First-principles data

compound	space group	case	functional	electronic density of states near the Fermi level (within about 0.2 eV) [states/eV per atom]
NbNiAl₂	P4/mmm	(110) facet, 10.1 Å film	WC	0.472
Co₂AuCuSn₄	P3̄m1	(101̄0) facet, 10.5 Å film	GGA-PBEsol	0.731